DFT results

Mn$_2$LaSiN (space group Cmcm) / MS1 / total magnetic moment per atom: 0.00 μ_B/atom
tetramanganese nitride (space group Pm$\bar{3}$m), +0.8% strain applied along the [111] axis / DFT (LDA) / total magnetic moment per atom: 0.33 μ_B/atom; vs measured: unstrained Mn4N (Pm-3m): saturation moment per atom = 0.192 μB (0 K)